{"compound": "C12H12CaN2O8", "space_group": "P21/c, no. 14", "method": "r²SCAN+rVV10", "nearest neighbours (O–H) [Å]": 0.98, "nearest neighbours (C–H) [Å]": 1.08, "nearest neighbours (C–O) [Å]": 1.25, "nearest neighbours (O–N) [Å]": 1.32, "nearest neighbours (C–C) [Å]": 1.37, "nearest neighbours (Ca–O) [Å]": 2.26}
{"compound": "K2FePt2O6", "space_group": "C2/m", "method": "r²SCAN+U", "nearest neighbours (Pt–O) [Å]": 2.04, "nearest neighbours (Fe–O) [Å]": 2.13, "nearest neighbours (K–O) [Å]": 2.69}
{"compound": "copper indium telluride", "space_group": "R3m, no. 160", "method": "r²SCAN+rVV10", "nearest neighbours (Cu–Te) [Å]": 2.57, "nearest neighbours (In–Te) [Å]": 2.73}
{"compound": "Ti3Nb2Ga2", "space_group": "R-3m, no. 166", "method": "r²SCAN", "nearest neighbours (Ti–Ga) [Å]": 2.66, "nearest neighbours (Nb–Ga) [Å]": 2.74, "nearest neighbours (Ti–Nb) [Å]": 2.77}
{"compound": "MnNb3(PO4)6", "space_group": "P1", "method": "r²SCAN+U", "nearest neighbours (P–O) [Å]": 1.48, "nearest neighbours (Mn–O) [Å]": 1.90, "nearest neighbours (Nb–O) [Å]": 1.93}
{"compound": "Cs3Cm(PO4)2", "space_group": "P-3m1, no. 164", "method": "r²SCAN", "nearest neighbours (P–O) [Å]": 1.52, "nearest neighbours (Cm–O) [Å]": 2.34, "nearest neighbours (Cs–O) [Å]": 2.92}
{"compound": "CaCoIrSi2", "space_group": "I-4m2, no. 119", "method": "r²SCAN", "nearest neighbours (Co–Si) [Å]": 2.33, "nearest neighbours (Ir–Si) [Å]": 2.33, "nearest neighbours (Ca–Si) [Å]": 3.09}
{"compound": "LaSc4Te6", "space_group": "Cmcm, no. 63", "method": "r²SCAN+rVV10", "nearest neighbours (Sc–Te) [Å]": 2.91, "nearest neighbours (La–Te) [Å]": 3.19}
{"compound": "Hf4AuZnC2", "space_group": "P-6m2, no. 187", "method": "r²SCAN", "nearest neighbours (Hf–C) [Å]": 2.27, "nearest neighbours (Hf–Au) [Å]": 2.93, "nearest neighbours (Hf–Zn) [Å]": 2.96}
{"compound": "In3Zr3TiSe8", "space_group": "R-3m, no. 166", "method": "r²SCAN+rVV10", "nearest neighbours (Ti–Se) [Å]": 2.66, "nearest neighbours (Zr–Se) [Å]": 2.70, "nearest neighbours (In–Se) [Å]": 3.14}
{"compound": "V4Ru4Pt5", "space_group": "I4/m, no. 87", "method": "r²SCAN", "nearest neighbours (V–Pt) [Å]": 2.62, "nearest neighbours (V–Ru) [Å]": 2.64}
{"compound": "MgIrGa", "space_group": "I212121, no. 24", "method": "r²SCAN", "nearest neighbours (Ir–Ga) [Å]": 2.53, "nearest neighbours (Mg–Ir) [Å]": 2.79}
{"compound": "BaCuTiS3", "space_group": "Cmcm, no. 63", "method": "r²SCAN", "nearest neighbours (Cu–S) [Å]": 2.28, "nearest neighbours (Ti–S) [Å]": 2.53, "nearest neighbours (Ba–S) [Å]": 3.14}
{"compound": "C10H10O2", "space_group": "P-1", "method": "r²SCAN+rVV10", "nearest neighbours (H–O) [Å]": 0.98, "nearest neighbours (C–H) [Å]": 1.08, "nearest neighbours (C–O) [Å]": 1.24, "nearest neighbours (C–C) [Å]": 1.35}
{"compound": "C14H14AgN5O2", "space_group": "P2/c, no. 13", "method": "r²SCAN+rVV10", "nearest neighbours (C–H) [Å]": 1.08, "nearest neighbours (O–N) [Å]": 1.25, "nearest neighbours (C–N) [Å]": 1.30, "nearest neighbours (C–C) [Å]": 1.38, "nearest neighbours (Ag–N) [Å]": 2.21}
{"compound": "In5Bi6", "space_group": "Immm, no. 71", "method": "r²SCAN+rVV10", "nearest neighbours (Bi–Bi) [Å]": 3.06, "nearest neighbours (In–In) [Å]": 3.17, "nearest neighbours (In–Bi) [Å]": 3.21}
{"compound": "Sr2Pt4Si3Sb", "space_group": "P-4m2, no. 115", "method": "r²SCAN", "nearest neighbours (Pt–Si) [Å]": 2.43, "nearest neighbours (Pt–Sb) [Å]": 2.62, "nearest neighbours (Sr–Pt) [Å]": 3.31}
{"compound": "NaCuOsO5", "space_group": "C2/c", "method": "r²SCAN+U", "nearest neighbours (Os–O) [Å]": 1.82, "nearest neighbours (Cu–O) [Å]": 1.90, "nearest neighbours (Na–O) [Å]": 2.36}
{"compound": "CaAu5Zn", "space_group": "I-4m2", "method": "r²SCAN", "nearest neighbours (Au–Zn) [Å]": 2.64, "nearest neighbours (Au–Au) [Å]": 2.80, "nearest neighbours (Ca–Au) [Å]": 3.03}
{"compound": "CaRh6Se8", "space_group": "R-3, no. 148", "method": "r²SCAN", "nearest neighbours (Rh–Se) [Å]": 2.42, "nearest neighbours (Ca–Se) [Å]": 2.85}
{"compound": "YRuSn", "space_group": "Pnma, no. 62", "method": "r²SCAN", "nearest neighbours (Ru–Sn) [Å]": 2.69, "nearest neighbours (Y–Ru) [Å]": 2.91}
{"compound": "La3Ag2In", "space_group": "P-3m1, no. 164", "method": "r²SCAN", "nearest neighbours (La–Ag) [Å]": 3.25, "nearest neighbours (La–In) [Å]": 3.36}
{"compound": "Cs2Ag2PuSe4", "space_group": "C2/m", "method": "r²SCAN+rVV10", "nearest neighbours (Ag–Se) [Å]": 2.63, "nearest neighbours (Pu–Se) [Å]": 2.84, "nearest neighbours (Cs–Se) [Å]": 3.59}
{"compound": "NdRhSi2", "space_group": "Cmcm", "method": "r²SCAN", "nearest neighbours (Rh–Si) [Å]": 2.35, "nearest neighbours (Nd–Si) [Å]": 3.18}
{"compound": "Cs3Pb2Cl4F3", "space_group": "Imm2, no. 44", "method": "r²SCAN+rVV10", "nearest neighbours (Pb–F) [Å]": 2.39, "nearest neighbours (Pb–Cl) [Å]": 2.84, "nearest neighbours (Cs–F) [Å]": 3.03, "nearest neighbours (Cs–Cl) [Å]": 3.41}
{"compound": "SrFe3Ge2", "space_group": "P63/mmc, no. 194", "method": "r²SCAN", "nearest neighbours (Fe–Ge) [Å]": 2.41, "nearest neighbours (Fe–Fe) [Å]": 2.54, "nearest neighbours (Sr–Ge) [Å]": 3.23}
{"compound": "TlNF", "space_group": "P21/c, no. 14", "method": "r²SCAN+rVV10", "nearest neighbours (N–N) [Å]": 1.09, "nearest neighbours (Tl–F) [Å]": 2.42}
{"compound": "BaCa4Zn5", "space_group": "P4/mmm", "method": "r²SCAN", "nearest neighbours (Ca–Zn) [Å]": 3.12, "nearest neighbours (Ba–Zn) [Å]": 3.49}
{"compound": "BaLa2F8", "space_group": "C2/m, no. 12", "method": "r²SCAN", "nearest neighbours (La–F) [Å]": 2.35, "nearest neighbours (Ba–F) [Å]": 2.64}
{"compound": "Mg3Ag7Ga2", "space_group": "I4/mmm, no. 139", "method": "r²SCAN", "nearest neighbours (Ag–Ga) [Å]": 2.84, "nearest neighbours (Mg–Ag) [Å]": 2.85, "nearest neighbours (Ag–Ag) [Å]": 2.91}
{"compound": "Ba8Pd5Pt", "space_group": "I-4, no. 82", "method": "r²SCAN", "nearest neighbours (Ba–Pt) [Å]": 3.15, "nearest neighbours (Ba–Pd) [Å]": 3.17}
{"compound": "K2PtPu3O12", "space_group": "P1, no. 1", "method": "r²SCAN", "nearest neighbours (Pu–O) [Å]": 1.88, "nearest neighbours (Pt–O) [Å]": 1.98, "nearest neighbours (K–O) [Å]": 2.68}